CH2C(C)C(CH3)CO(ads) → CHC(C)C(CH3)CO(ads) + H(ads) on the Ru(10-15) surface
functional: r2SCAN+rVV10//rev-vdW-DF2
remark: not checked against measurements
energy of reaction with all species adsorbed separately: 0.26 eV

RhH(PF3)* dissociation into RhH* and PF3* on Rh(111)
functional: rev-vdW-DF2
remark: this method puts whole depositions too far uphill; a ligand is bound by another atom than usual
energy of reaction with all species adsorbed separately: 0.07 eV

a-HfO2 slab with 6.7 surface OH per nm², reaction O-[C4H12NSi]* + HfCl4 → O-HfCl3* + [C4H12NSi]Cl at a full inhibitor layer of bis(dimethylamino)dimethylsilane (bound by SiMe2(NMe2)2 + H* → SiC4H12N* + C2H7N; 1.7 per nm²), less one molecule per cell,, 1.19 nm² surface unit cell
functional: ωB97M-V//r2SCAN+rVV10
remark: not checked against measurements; one patch of a glass that a learned potential made; other bonds change too
ΔE_rxn (separated reactants → adsorbed products): -0.82 eV
overall reaction energy, separated reactants to separated products: -0.23 eV

CCCHCHCC(ads) → CCCHCCC(ads) + H(ads) on the Mo(321) surface
functional: r2SCAN+rVV10//rev-vdW-DF2
remark: not checked against measurements
energy of reaction with all species adsorbed separately: 0.00 eV

surface reaction SiF2* → SiF* + F* on the Ni-terminated δ-Ni2Si(100) surface (axes b < a < c)
functional: optB88-vdW//rev-vdW-DF2
remark: not checked against measurements
energy of reaction with all species adsorbed separately: 0.54 eV

reduced-density amorphous SiO2, reaction Si-O + HF → Si-F + H-O of one molecule with one Si-O bond, one scissile bond of 1.61 Å selected for a low-lying transition state, with 4 O around the target Si and 2 Si around the leaving O, whose other bond is at 125° to it
functional: PBE0-D3(BJ) on r2SCAN+rVV10 geometries
remark: the same calculation in r2SCAN+rVV10 missed its lab check on reaction energies; the glass is a bond-switching model
reaction energy relative to the gas-phase molecule and the pristine glass (negative = exothermic): -0.30 eV

the reaction CF4* → CF3* + F* on Ir(111)
functional: rev-vdW-DF2
remark: not checked against measurements
energy of reaction with all species adsorbed separately: -0.13 eV

clean (110) facet of W, reaction [C4H10O3Si]H* + MoCl5 → [C4H10O3Si]MoCl4* + HCl at a full inhibitor layer of butyltrihydroxysilane (bound by Si(nBu)(OH)3 → SiC4H11O3* + ½ H2; 5.4 per nm²), less one molecule per cell,, 1.48 nm² surface unit cell
functional: rev-vdW-DF2//r2SCAN+rVV10
remark: not checked against measurements; the reference layer relaxed to a lower form; the separated products may be too high
overall reaction energy, separated reactants to separated products: -1.12 eV

reaction Mo((CH3)3CNH)((CH3)3CN)(NH2)* + H* → Mo((CH3)3CN)(NH2)* + (CH3)3CNH2* on Mo/N-terminated β-Mo2N(001)
functional: r2SCAN+rVV10//rev-vdW-DF2
remark: this method puts whole depositions too far uphill; the program warned about an electronic state
energy of reaction with all species adsorbed separately: 0.20 eV